Q: What does PET-MAD-S 1.6 (machine-learned potential) give for the monoclinic tungsten diphosphide(110) surface (5.8 Å film)?
A: The surface energy σ is 1.42 J m⁻².

Task: estimate the EAM (force field) result for the (010) surface of CoFe (space group Cmmm) (6.0 Å film).
Answer: surface energy σ 1.78 J m⁻²

Task: estimate the r2SCAN+D3(BJ) result for the (100) surface of In2AlSb2As (space group Imm2) (8.8 Å film) (remark: doubtful: it includes the strain energy of another functional's geometry).
Answer: surface energy σ 0.61 J m⁻²

Task: estimate the PBEsol result for the tetragonal barium orthostannate(001) surface (space group #139) (6.7 Å film) (remark: doubtful: it includes the strain energy of another functional's geometry).
Answer: surface energy σ 0.55 J m⁻²

Q: What does MEAM (force field) give for the copper(110) surface (7.5 Å film)?
A: The surface energy σ is 1.40 J m⁻².
As measured, Cu (Fm-3m) has a mean surface energy of 1.73 J/m².

Q: What does PBE give for the cubic MnOsVZr(110) surface (space group #216) (6.6 Å film) (remark: doubtful)?
A: The surface energy σ is 2.47 J m⁻².

Task: estimate the PBEsol+D3 result for the θ-alumina(100) surface (5.8 Å film) (remark: doubtful: it includes the strain energy of another functional's geometry).
Answer: surface energy σ 1.21 J m⁻²
When Al2O3 (phase not stated) is measured, the mean surface energy is 0.9 J/m².

Q: What does SevenNet-l3i5 (machine-learned potential) give for the zinc oxide(10-10) surface (11.2 Å film)?
A: The surface energy σ is 0.85 J m⁻².

Task: estimate the PBEsol result for the (010) surface of In2GaAs2Sb (space group Imm2) (6.4 Å film).
Answer: surface energy σ 0.59 J m⁻²

Q: What does r²SCAN give for the t-zirconia(100) surface (9.1 Å film) (remark: doubtful: it includes the strain energy of another functional's geometry)?
A: The surface energy σ is 1.63 J m⁻².
When ZrO2 (tetragonal, P42/nmc) is measured, the mean surface energy is 0.9 J/m² (powder, nanostructure, surface enthalpy, nanocrystalline, area from XRD crystallite size, oxide melt solution calorimetry).

Task: estimate the r²SCAN result for the L10 CoNi(110) surface (5.1 Å film) (remark: doubtful: it includes the strain energy of another functional's geometry).
Answer: surface energy σ 2.49 J m⁻²

Q: What does PBEsol give for the rhombohedral Co6Ir(10-11) surface (space group #148) (8.3 Å film)?
A: The surface energy σ is 2.89 J m⁻².